{"formula": "hydroxylated monoclinic HfO2(-111), with 2.3 terminal OH, 2.3 bridging OH and 2.3 H2O per nm²", "case": "surface Hf atom (bonded to 7 O; 2.0 Å below the adsorbate-free surface's top heavy atom) beside reacted HF (split into F (on Hf) and H (on O)), coverage 0.76 per nm²", "xc": "r²SCAN+rVV10", "remark": "other products may be lower", "shortest Hf–O bond length [Å]": 2.04, "longest Hf–O bond length [Å]": 2.29}